Calculated properties

IrPdSi in F-43m, no. 216, neutral Ir antisite on the Si site (Ir_Si), 48-atom supercell
functional: r²SCAN+D3(BJ)
density of states within about 0.4 eV of the Fermi level: 0.401 states/eV per atom

Mg2Pd3Zn in P4/mmm, no. 123
functional: PET-OMat-S (machine-learned potential)
lowest optical phonon at the zone centre (negative if imaginary): 80.52 cm⁻¹

MgIn2VO6 in R3, no. 146
functional: DFT (PBEsol)
density of states within about 0.4 eV of the Fermi level: 0.347 states/eV per atom
spin polarisation near the Fermi level: 97.37 %
largest spin moment on one atom: 0.819 μB

trilayer nickelate La4Ni3O8, Ag atom occupying a Ni lattice site (Ag_Ni) (site 1 of 2), on 1 of 6 sublattice sites
functional: DFT (PBEsol)
remark: doubtful: the cells may be in different spin or electronic states, so their differences needn't come from the stated change
largest spin moment on one atom: 0.405 μB

Sc3SiSe in P21/m
functional: DFT (PBEsol)
formation energy: -1.01 eV/atom

TiNbGa6 in P4/mmm, neutral Ti-on-Ga antisite (next to 8 Ga and 4 Ti), 32-atom cell
functional: DFT (r2SCAN)
density of states within about 0.4 eV of the Fermi level: 0.293 states/eV per atom

Ga5Al3P5As3 in Pm, no. 6, Se atom occupying a P lattice site (Se_P) (site 5 of 5), on 1 of 10 sublattice sites
functional: MACE-MPA-0 (machine-learned potential)
substitution energy: 0.04 eV

(001) Cr2TeO6 surface in P4_2/mnm, no. 136, film thickness 4.6 Å
functional: hybrid DFT (HSE06)
ionization potential: 5.80 eV

Zn3Ga3Al in R-3, no. 148, neutral Zn antisite on the Ga site (Zn_Ga), 28-atom supercell
functional: HSE12
density of states within about 0.4 eV of the Fermi level: 0.232 states/eV per atom

1T-SiTe2 in P-3m1, no. 164, Mn atom occupying a Si lattice site (Mn_Si), on 1 of 9 sublattice sites
functional: DFT (LDA)
remark: doubtful: it includes the strain energy of another functional's geometry
substitution energy: -0.23 eV

(110) Zr2Al3 surface in P4/m, no. 83, film thickness 4.7 Å
functional: r²SCAN+D3(BJ)
remark: doubtful: it includes the strain energy of another functional's geometry
surface energy: 2.33 J/m2

CsTiSe2 in C2/c, no. 15
functional: r²SCAN+rVV10
largest spin moment on one atom: 0.855 μB